Computed values

GGA-PBEsol predicts that a cadmium atom occupying an indium lattice site in BiInK2Br6 (#146) (on 1 of 4 sublattice sites) (remark: doubtful) has a substitution energy of 0.52 eV.

GFN1-xTB (tight binding) predicts that Mo3NbS7Se (#6) has a near-Fermi-level density of states (DOS, window half-width ≈ 0.4 eV) of 0.407 states/eV per atom.

AM05 gives PtBaN (#131) a near-Fermi-level density of states (DOS, window half-width ≈ 0.4 eV) of 0.302 states/eV per atom.

HSE predicts that a magnesium atom occupying a copper lattice site in L12 Cu3Au (#221) (doped with 16.7% magnesium) has a near-Fermi-level density of states (DOS, window half-width ≈ 0.4 eV) of 0.254 states/eV per atom.

r²SCAN gives the (11-20) surface of Hf2Ni3CuAl2 (P3m1) (6.1 Å film) a work function φ of 4.56 eV.

r²SCAN gives a neutral Mg vacancy in MgZnAl4O8 (R3m) (56-atom cell) a cell spin magnetic moment of 2 Bohr magnetons and a maximum atom-resolved spin moment of 0.334 Bohr magnetons.

GGA-PBEsol gives a lead atom occupying an indium lattice site in InCuAu2 (#119) (on 1 of 9 sublattice sites) a near-Fermi-level density of states (DOS, window half-width ≈ 0.4 eV) of 0.288 states/eV per atom.

GGA-PBEsol predicts that Cu2AuAg7Mn (#8) has an E_form of 0.08 eV atom⁻¹.

MACE-MPA-0 (machine-learned potential) predicts that InTlSc2Se4 (#10) has a volume per atom of 26.3 A^3/atom.

r²SCAN gives a vanadium atom occupying an iron lattice site in FeLa2LiO6 (#148) (on 1 of 4 sublattice sites) (remark: not the ground state) a unit-cell edge length a of 5.460 Å, a c of 13.12 Å, an average of the 6 shortest interatomic distances from the doping site of 1.867 Å and a ΔV/V (per-atom volumes) of 0.724 %.

GGA-PBEsol gives Ru7Nb6Ta (#12) a lowest Γ-point phonon frequency excluding acoustic modes (imaginary reported as negative) of 68.58 cm⁻¹.

HSE gives Nb3Ta5C8 (#166) a near-Fermi-level density of states (DOS, window half-width ≈ 0.4 eV) of 0.270 states/eV per atom.

PET-OMAD-S (machine-learned potential) gives a neutral Ir vacancy (site 2 of 2) in Y5Ir2Pb (Fmmm) (32-atom cell, from the pure elements) a ΔE_f of 2.07 eV.

r²SCAN predicts that a (110)-oriented surface of Al3Pd2Co (#123) (8.2 Å thick film) has a net spin moment of 0.09 μB per atom.

HSE gives a (11-20)-oriented surface of ZnCs4As2 (#166) (15.4 Å thick film) a γ_surf of 0.22 J m-2.

HSE gives a selenium atom occupying a nickel lattice site in NiBaO3 (#186) (on 1 of 6 sublattice sites) a theoretical max. energy gap near E_F of 2.284 eV, a theoretical HOMO-LUMO gap of 2.284 eV, a cell spin magnetic moment of 2 Bohr magnetons and a maximum atom-resolved spin moment of 1.664 Bohr magnetons.

r2SCAN+D3(BJ)-ATM predicts that a (110)-oriented surface of AlInSc2N4 (#123) (4.4 Å thick film) has a γ_surf of 1.28 J m-2.

HSE predicts that Cu2TlInS4 (I-4) (remark: doubtful) has a theoretical max. energy gap near E_F of 0.537 eV.

r2SCAN+D3(BJ) gives a silicon atom occupying a tin lattice site (site 1 of 2) in Sn6Ru4Y (#121) (on 1 of 18 sublattice sites) a near-Fermi-level density of states (DOS, window half-width ≈ 0.4 eV) of 0.521 states/eV per atom.

When GeBi4Te7 (P-3m1) is measured, a = 4.352 Å (hexagonal). r2SCAN+rVV10 gives GeBi4Te7 (P-3m1) a unit-cell edge length a of 4.362 Å and a c of 24.27 Å.

SevenNet-l3i5 (machine-learned potential) predicts that AlGa4As4Sb (#160) (remark: without LO-TO splitting) has a highest Γ-point phonon frequency of 337 cm⁻¹.

r2SCAN+D3(BJ) predicts that an oxygen atom occupying a nitrogen lattice site (site 2 of 4) in Ti3Hf2CN4 (#107) (on 1 of 20 sublattice sites) has a near-Fermi-level density of states (DOS, window half-width ≈ 0.4 eV) of 0.359 states/eV per atom.

r²SCAN gives a (11-20)-oriented surface of GaNiPtSc (#187) (8.3 Å thick film) a near-Fermi-level density of states (DOS, window half-width ≈ 0.2 eV) of 0.613 states/eV per atom.

GGA-PBEsol gives PdTlF3 (#221) a near-Fermi-level density of states (DOS, window half-width ≈ 0.4 eV) of 0.270 states/eV per atom.

GGA-PBEsol predicts that a neutral vacant ruthenium site in Zn5Ag2Ru (#69) (supercell of 32 atoms) has a near-Fermi-level density of states (DOS, window half-width ≈ 0.4 eV) of 0.347 states/eV per atom.

EAM (force field) gives the (110) surface of AgCu9 (P4/m) (12.2 Å film) a γ_surf of 1.53 J m-2.

SevenNet-l3i5 (machine-learned potential) gives a neutral vacant strontium site in Zn2AgSr3Ba3 (#157) (27-atom cell, chemical potentials of the pure elements) (remark: doubtful: it relaxed to a cell whose proportions differ from the given one's by over 8%) a ΔE_f of 0.34 eV.

WC predicts that Al2GaLaO6 (#2) (remark: doubtful: it includes the strain energy of another functional's geometry) has an E_form of -2.82 eV atom⁻¹.

GGA-PBEsol gives a lithium atom occupying a germanium lattice site (site 3 of 5) in SnGe5S3Te3 (#1) (on 1 of 10 sublattice sites) a substitution energy of -1.60 eV.

WC gives a tungsten atom occupying a vanadium lattice site in VInO4-V (on 1 of 4 sublattice sites) a cell spin magnetic moment of 1.001 Bohr magnetons and a maximum atom-resolved spin moment of 0.360 Bohr magnetons.

r2SCAN+rVV10 gives a neutral vacant tellurium site (site 2 of 4) in Ge4Sb2Te7 (#166) (52-atom cell, chemical potentials of the pure elements) a ΔE_f of 1.63 eV.

SevenNet-l3i5+D3(BJ) (machine-learned potential) gives a chlorine atom occupying a fluorine lattice site in K3H2F (#139) (on 1 of 9 sublattice sites) a substitution energy of 1.71 eV.